DFT-r2SCAN predicts that the monoclinic Al₄Tc(111̄) surface (No. 8) has an adsorption energy of O by r2SCAN of -2.192 eV.

DFT-r2SCAN gives the tetragonal WNb₄Si₃(001) surface (No. 140) (slab: large) an adsorption energy of O by r2SCAN of -2.86 eV.

DFT-r2SCAN gives the tetragonal CoFe₄SiB₂(110) surface (No. 140) (slab: large) an adsorption energy of O by r2SCAN of -1.415 eV.

DFT-r2SCAN predicts that the cubic AlMoFe₂(110) surface (No. 225) has an adsorption energy of O by r2SCAN of -1.23 eV, an adsorption energy of N by r2SCAN of -1.59 eV and an adsorption energy of N less that of O by r2SCAN of -0.355 eV.

DFT-r2SCAN gives the orthorhombic Co₂TiB₄(112) surface (No. 71) an adsorption energy of O by r2SCAN of -1.46 eV.

DFT-r2SCAN gives the orthorhombic W₃TiB₄(111) surface (No. 25) (slab: large) an adsorption energy of O by r2SCAN of -1.552 eV.

DFT-r2SCAN predicts that the AlB2-type VB₂(101̄1) surface has an adsorption energy of O by r2SCAN of -1.281 eV.

DFT-r2SCAN gives the tetragonal TaHfN(110) surface (No. 129) an adsorption energy of O by r2SCAN of -2.76 eV.

DFT-r2SCAN predicts that the cubic FeMn₂Si(110) surface (No. 216) has an adsorption energy of O by r2SCAN of -1.38 eV, an adsorption energy of N by r2SCAN of -1.10 eV and an adsorption energy of N less that of O by r2SCAN of 0.281 eV.

DFT-r2SCAN gives the orthorhombic CoBaO₂(010) surface (No. 63) (slab: large) an adsorption energy of O by r2SCAN of 0.56 eV.